crystal  system  functional  remark  result
neutral Se atom interacting with a neutral Rb atom in vacuum  lowest state found, E(AB) − E(A) − E(B)  scalar-relativistic MP2  not checked against measurements  pair interaction energy at an interatomic distance of 2.4 Å -1.272 eV
rock salt-type AlN:Zn,V (25% Zn, 12.5% V, relative to all cations)  zero stress, one Al30Zn12V6N48 special quasirandom structure (SQS)  HSE06 on r2SCAN+rVV10 geometries  not checked against measurements  ΔEv relative to wurtzite (anion alignment) -0.30 eV; conduction-band offset relative to the wurtzite phase, aligned at the anions 0.16 eV
amorphous SiO2 with a methylated surface, used as a model of SiOCH, having 2.8 Si-CH3 and 1.4 OH per square nanometer  reaction O-H* + MoO2Br2 → O-MoO2Br* + HBr, supercell area of 1.45 nm²  r2SCAN+rVV10  one patch of a glass that a learned potential made; the slab may have a lower form  Bader partial charge on the reacting O atom in the transition-state structure -1.41 e; Bader partial charge on the reacting H atom in the transition-state structure 0.42 e; Bader partial charge on the reacting Mo atom in the transition-state structure 2.48 e; Bader partial charge on the reacting Br atom in the transition-state structure -0.44 e
amorphous HfO2 between TiN(001) electrodes with 5.2 more O per nm²  Ti atom (bonded to 5 N at 2.00 to 2.15 Å and 1 C at 2.15 Å; bonded to the added C; in the electrode's outer plane) at C on O's site (in the electrode's outer plane) in a stack  PBEsol ΔSCF on r2SCAN geometries  atoms' shifts narrowly missed their lab check; one small model of the interface; the stack has a lower, rebuilt form; includes a wider rearrangement of the stack; atoms move off their sites  Ti 2p BE shift vs. the same atom without the defect -0.42 eV; initial-state term of ΔEB(Ti 2p) relative to the same atom in the defect-free model -0.14 eV; final-state contribution to the Ti 2p core-level shift relative to the same atom without the defect -0.28 eV
SiO2 on GaN(1-100)  Si atom (bonded to 4 O at 1.58 to 1.63 Å; 5.9 Å into the amorphous SiO2 from the interface) in a stack  PBEsol ΔSCF on HSE06 geometries  atoms' shifts narrowly missed their lab check; one small model of the interface; the frozen core made Si's shifts 12% too large in test molecules  Si 2p binding energy shift relative to the average inside the amorphous SiO2 -0.02 eV; Si 2p XPS shift (initial-state part, referenced to the average peak position inside the amorphous SiO2 film) -0.10 eV; ΔBE(Si 2p) from final-state screening (vs. a-SiO2 interior average) 0.08 eV
bare amorphous InGaZnO4  W atom (bonded to 6 C, and to Ga of the surface) of intact adsorbed W(CO)6, coverage 0.86 per nm²  r2SCAN ΔSCF on r2SCAN+rVV10 geometries  its lab check passed, but had no case like this; one small patch, and a learned potential made the glass; its calibration, in a metal, may not carry over; a bond of the surface opens; less sure for a transition metal in a compound  W 4f7/2 XPS peak position on a binding-energy scale zeroed at the adsorbate-free surface's vacuum level and calibrated with one measured line 37.98 eV
Fe on W's site in free-standing monolayer 2H-WSe2  -  hybrid DFT (HSE06)  a hybrid suits the metal reservoir poorly; a lower bound, as the guest's own compounds aren't counted; not checked against measurements  E_f (q = 0, W-rich, μ_Fe = μ(bcc Fe)) 2.67 eV; E_f (q = 0, Se-rich, μ_Fe = μ(bcc Fe)) 0.72 eV
amorphous 2:2:1 indium-gallium-zinc oxide  O atom (bonded to 3 In and 1 Ga; 2.56 Å from the defect) at interstitial H (charge -1; as a hydroxyl; nearest metals Ga at 2.4 Å, In at 2.6 Å, In at 2.6 Å, In at 2.6 Å and In at 2.9 Å)  HSE06 on r2SCAN geometries  such values missed their lab check; a learned potential made the glass; it may ionize in a larger cell; metals trap two of the electrons, and in HSE06 such forms are almost never as stable as charge +1  ¹⁷O C_Q 3.44 MHz